Q: What does r²SCAN + SOC give for BaAgBiS₃ (No. 11)?
A: The valence spin splitting is 0.00 meV, the valence spin splitting coefficient α is 0.00 eV Å, the conduction spin splitting is 0.00 meV and the conduction spin splitting coefficient α is 0.00 eV Å.

Task: estimate the r²SCAN + SOC result for C$_4$H$_8$AgBF$_4$S$_2$ (P$\bar{1}$).
Answer: valence spin splitting 0.00 meV, valence spin splitting coefficient α 0.00 eV Å, conduction spin splitting 0.00 meV and conduction spin splitting coefficient α 0.00 eV Å